Calculated properties

loss of one H atom from adsorbed SiH2I2 to the surface, forming SiHI2* and H*, on Si-terminated WSi2(112) in the tetragonal phase | RPBE//rev-vdW-DF2 (remark: the reactant is unbound in this method, so this means little) | activation barrier relative to the adsorbed reactant 0.28 eV
gas-phase reaction HfI4 + Si(OH)3(Si(OH)3) → Hf(Si(OH)3)I3 + SiI(OH)3, second reactant: a molecular model of an oxygen vacancy, which is an Si-Si bond; surface modeled: silica | transition-state theory with Eckart tunneling on PBE0-D3(BJ)//ωB97X-D3(BJ) (remark: not checked against measurements; the pair has a much lower bound form, so the molecule may stay on the site instead; another of the model's groups binds in the highest saddle, which may lie too low) | log10 rate constant (cm3 molecule-1 s-1, 100 °C, high-P limit) -24.7 | log10 rate constant (cm3 molecule-1 s-1, 200 °C, high-P limit) -23.0 | log10 rate constant (cm3 molecule-1 s-1, 300 °C, high-P limit) -21.8 | log10 rate constant (cm3 molecule-1 s-1, 400 °C, high-P limit) -20.9
aqueous oxidation of the Si-Si bond of Si(SiH3)2(OH)-SiH3 (a cluster model of silicon) by peracetic acid with HF, 3 extra waters included explicitly, relative to the preassociated etchant at 1 M, multistep oxidation path | LC-ωPBE-D3(BJ)/SMD//B3LYP-D4 (remark: this method missed its lab check) | relative Gibbs energy of the pre-reactive complex (25 °C, separated reactants as zero) 20.1 kJ mol⁻¹ | Gibbs energy of activation for TS1 measured from the separated reactants (Si-O formation and H transfer, 25 °C) 91.4 kJ mol⁻¹ | ΔG of the adduct intermediate with respect to the separate reactants at 25 °C 84.5 kJ mol⁻¹ | ΔG(isolated reactants → TS2) at 25 °C (Si-O forms while Si-Si and O-O break in TS2) 102.0 kJ mol⁻¹ | Gibbs free energy of the product complex relative to the separated reactants at 25 °C -498.2 kJ mol⁻¹
GaAs [F-43m], ordered alloy with Si on 1 of 8 Ga sites, neutral Ga7SiAs8 cell of symmetry F-43m, in tension along [111], other stresses relaxed | DFT (r2SCAN) | relative change in volume ΔV/V_0 under 1% tensile strain 0.4 % | relative change in volume ΔV/V_0 under 2.5% tensile strain 1.2 % | relative change in volume ΔV/V_0 under 5% tensile strain 2.6 % | relative change in volume ΔV/V_0 under 7.5% tensile strain 4.4 % | relative change in volume ΔV/V_0 under 10% tensile strain 6.2 % | relative change in volume ΔV/V_0 under 12.5% tensile strain 8.1 %
an isolated pair of neutral Mn and La atoms, lowest electronic state found, spin-unrestricted | scalar-relativistic PBE0 (remark: unlike r2SCAN's) | twice the total spin projection (2S_z) at 0.4 Å 2
amorphous In-Ga-Zn-O (In:Ga:Zn = 2:1:2), H that isn't a hydroxyl's at interstitial H (charge 0; with a neutral H atom or a hole on O) | LAK on r2SCAN geometries (remark: a learned potential made the glass; such forms are almost never the stable ones; most sites ionize in HSE06) | mean ¹H Fermi contact hyperfine coupling across 6 sites 772 MHz | minimum isotropic ¹H hyperfine coupling constant over 6 sites 520 MHz | highest isotropic hyperfine constant a_iso of ¹H across 6 sites 976 MHz | 1σ spread in A_iso(¹H) across 6 sites 162 MHz
Si0.5Ge0.5(100), with OH on each dimer's Si and H on its Ge, on alternate sides of the row, reaction Ge-H* + aniline → Ge-NHPh* + H2, 1.22 nm² cell | optB88-vdW//r2SCAN+rVV10 (remark: r2SCAN+rVV10 missed its lab check on barriers; one random arrangement of the alloy) | activation barrier relative to the adsorbed state 1.69 eV | transition-state energy relative to the separated reactants 0.83 eV
an extra Cu atom in amorphous Mo2C, relaxed from the largest voids, mean over sites | DFT (r2SCAN) (remark: this method missed its lab check; a learned potential made the glass; single hops understate the barrier to diffusion) | smallest single-jump activation barrier 1.42 eV | saddle-point energy of the lowest-barrier hop relative to bulk Cu 2.60 eV
a-InGaZnO4 at a low density of 5.24 g/cm³, O atom (of a hydroxyl; neighbours Zn at 1.97 Å (which has 4 O), Zn at 2.17 Å (4 O), In at 2.20 Å (5 O); H at 0.970 Å; 0.97 Å from the defect) at interstitial H (charge +1; as a hydroxyl; nearest metals Zn at 2.4 Å, In at 2.6 Å, Zn at 2.6 Å, Zn at 2.8 Å and In at 2.9 Å), 1 eV broadening, energies calibrated against the measured ZnO peak | LAK with a full core hole on r2SCAN geometries (remark: such values missed their lab check; a learned potential made the glass) | O K-edge absorption threshold (taken at a cross-section of 0.25 Mb) 533.51 eV | center of gravity of the O K-edge absorption from 528 to 548 eV 539.33 eV | O K-edge XAS peak position (1st of 3 peaks) 536.1 eV | E_peak (O K-edge XAS, 2nd of 3 peaks) 541.0 eV | position of the 3rd of 3 oxygen K-edge X-ray absorption peaks 546.8 eV
a-Si3N4 with 4.3 NH2/nm² and 4.3 NH/nm², MoCl5 adsorbed on a full inhibitor layer of butanoic acid (bound by nPrCOOH + NH2* → C4H7O2* + NH3; 4.3 per nm²), less one molecule per cell,, A = 1.16 nm² per cell | transition-state theory on rev-vdW-DF2//r2SCAN+rVV10 (remark: not checked against measurements; one patch of a glass that a learned potential made; the slab has a lower form; with estimated vibrations) | Arrhenius activation energy E_a,des for desorption of the intact molecule, T = 400 °C 0.79 eV | log10 k_des (k_des in s⁻¹) for desorption of the intact molecule at 250 °C 11.4 | log10 k_des (k_des in s⁻¹) for desorption of the intact molecule at 400 °C 13.1
neutral loss of O2CH on electron ionization of gaseous HfCl3(O2CH) (products: HfCl3⁺ + O2CH + 2 e⁻) | PBE0-D3(BJ)//ωB97X-D3(BJ) (remark: not checked against measurements) | minimum energy thermochemically required for the reaction at 0 K 13.16 eV
clean Si(100)-p(2×2) surface with asymmetric dimers, O atom (bonded to C, and to Si of the surface) of intact adsorbed EtCOOH, θ = 0.85 nm⁻² | r2SCAN ΔSCF on r2SCAN+rVV10 geometries | oxygen 1s ionisation energy referred to the adsorbate-free surface's vacuum level after calibration against a single measured line 536.13 eV
pair of neutral Cl and Zr atoms in vacuum, lowest electronic state found, relative to the separated-atom limit | scalar-relativistic r2SCAN (remark: not checked against measurements) | interaction energy at a separation of 0.25 Å 7471.2 eV | interaction energy at a separation of 0.3 Å 4895.5 eV | interaction energy at a separation of 0.35 Å 3405.0 eV | interaction energy at a separation of 0.4 Å 2439.4 eV | interaction energy at a separation of 0.45 Å 1736.9 eV | interaction energy at a separation of 0.5 Å 1264.9 eV
scandium-doped In2O3 (Ia-3) containing 9.5×10²⁰ cm⁻³ of substitutional Sc_In (3.12% of that sublattice), periodic supercell, dopant charge state q = 0, site next to 6 O, undoped r2SCAN cell parameters, site point group 2, SOC not included | HSE06 on r2SCAN geometries (remark: this method missed its lab check; another form is close in energy, and other methods may prefer it) | theoretical E_g(doped) − E_g(undoped), taken between host-like band edges 0.092 eV
LuRhIn intermetallic [Pnma, no. 62], geometry optimized at the r²SCAN level, axis convention b < a < c | LAK | ballistic conductance per unit area across the (001) plane 0.254 ×10¹⁵ S/m² | ballistic conductance per unit area across the (100) plane 0.396 ×10¹⁵ S/m² | ballistic conductance per unit area across the (010) plane 0.557 ×10¹⁵ S/m² | ballistic conductance per unit area across the (110) plane 0.533 ×10¹⁵ S/m² | ballistic conductance per unit area across the (101) plane 0.351 ×10¹⁵ S/m² | ballistic conductance per unit area across the (011) plane 0.515 ×10¹⁵ S/m²
freestanding (100)-oriented HfO2 thin film 6 cation layers thick, cut from the ferroelectric orthorhombic Pca2_1 phase, polarization along c, HCl adsorbed on both sides, 2 per side per 25 Å² surface cell | LDA on r2SCAN+rVV10 geometries (remark: not checked against measurements; sensitive to the arrangement of H) | vacuum-level difference ΔE_vac between the two sides (absolute value) 0.00 eV
vapor-phase SiH2 insertion into a bond of IrCl(CO)3 producing Ir(SiH2Cl)(CO)3 | PBE0-D3(BJ)//ωB97X-D3(BJ) (remark: the same calculation in ωB97M-V missed its lab check on transition metals' reaction enthalpies) | ΔH_rxn at 298 K -304.3 kJ mol⁻¹
free-standing (0001) film of 6 cation layers cut from layered hexagonal (P63/mmc) ZnO, Miller indices referred to a 3.4 × 3.4 × 4.4 Å cell, clean surface | r2SCAN+rVV10 (remark: not checked against measurements) | longitudinal surface stress along the 3.42 Å edge of the surface cell (negative if compressive) 2.85 N/m | tension-positive surface stress at right angles to the cell's 3.42 Å side 2.84 N/m | magnitude of the surface stress f_xy (x along the 3.42 Å cell edge) 0.00 N/m
polar orthorhombic (Pca21) HfO2 with Sr on 6.25% of the cation sites and compensating vacancies on 3.12% of the O sites, (001) film at 0% biaxial strain, one quasi-random Hf30Sr2O62 cell, single domain, axis 1 the long one and 3 along the polarization as counted from fluorite | DFT (LDA) (remark: not checked against measurements) | effective thin-film piezoelectric coefficient d33,f (substrate-clamped, along the surface normal) -4.06 pm/V
amorphous In-Ga-Zn-O (In:Ga:Zn = 1:3:2), O atom (bonded to 2 Ga and 1 Zn; 3.38 Å from the defect) at interstitial H (charge +1; as a hydroxyl; nearest metals Ga at 2.5 Å, Zn at 2.6 Å, Zn at 2.6 Å, Zn at 2.7 Å and Zn at 2.7 Å) | DFT (r2SCAN) (remark: not checked against measurements; a learned potential made the glass; without the cell's charged background, about 0.2 eV higher per unit of positive charge; with the core hole its sign may differ) | initial-state chemical shift of the O 1s binding energy from its mean in the defect-free film 0.14 eV | initial-state chemical shift of the O 1s XPS binding energy from the same atom's defect-free value 0.05 eV
clean TiN(100), reaction [C4H7O]* + MoF6 → F* + [C4H7O]MoF5* at a full inhibitor layer of butanal (bound by butanal → C4H7O* + ½ H2; 5.6 per nm²), 1.78 nm² supercell, gas pressure 10 Pa | transition-state theory on rev-vdW-DF2//r2SCAN+rVV10 (remark: not checked against measurements; from a constrained structure, not a true saddle; its electronic state is in doubt; other bonds change too; the adsorbed precursor is ionized, so this holds only at about one per cell; the top may be a constrained point on the way into the layer; with estimated vibrations) | log10 of net reaction events per site per second at 250 °C, disregarding competing reactions -3.1 | log10 of net reaction events per site per second at 400 °C, disregarding competing reactions -2.3 | log10 of net reaction events per site per second at 550 °C, disregarding competing reactions -3.1
amorphous Ga-Zn oxide (Ga:Zn = 5:1), Ga atom (bonded to 4 O; 3.53 Å from the defect) at interstitial H (charge +1; as a hydroxyl; nearest metals Ga at 2.4 Å, Zn at 2.4 Å, Ga at 2.6 Å, Ga at 3.1 Å and Ga at 3.2 Å) | DFT (r2SCAN) (remark: such values missed their lab check; a learned potential made the glass) | ⁷¹Ga NMR quadrupolar coupling parameter C_Q 16.1 MHz | quadrupolar asymmetry parameter η_Q 0.33
reaction Ni(iPr-dad)* → Ni* + iPr-dad* on Ni-terminated δ-Ni2Si(100) (axes b < a < c), iPr-dad: 1,4-diisopropyl-1,4-diazabutadiene | RPBE//rev-vdW-DF2 (remark: an earlier saddle may be higher; the top lies below the separated reactants or products) | activation barrier relative to the adsorbed reactant 0.15 eV
rutile TiO2 with 4 O replaced by F and 1 titanium vacancy in a supercell of 8 formula units, lowest arrangement found, stress-free, space group C2/m, the ideal rutile cell's axes a ≤ b, single domain at 0 K and fixed strain | r2SCAN+rVV10 with PBEsol's Born charges and ε∞ (remark: this method missed its lab check; undoped rutile TiO2 comes out much too soft) | average static dielectric constant 75.2 | static κ along the a axis 84.2 | static permittivity ε_b 84.2 | c-axis static dielectric constant 57.2